Calculated properties

| compound | space group | method | remark | highest phonon wavenumber at q = 0 (without LO–TO splitting) [1/cm] |
|---|---|---|---|---|
| scandium(III) telluride (Sc2Te3) | No. 167 | DFT (PBEsol) | without LO-TO splitting | 267 |